α-cristobalite SiO2(101) slab bearing 4.9 single silanols (≡Si-OH) per square nanometer of surface, band of the Si-O stretch of OH bonded to Si (the higher in wavenumber of 2 such; one mode per cell) at the reacting site after the step O-SiMe3* + SiH2(NEt2)2 → O-SiH2(NEt2)* + SiMe3(NEt2) (earlier: SiMe3(NMe2) binds at O-H and loses NMe2 as HNMe2), cell covering 1.6 square nanometres | DFT (PBEsol) (remark: the product may have lower forms) | mean internuclear distance r of the bonds taking part in the stretch 1.621 Å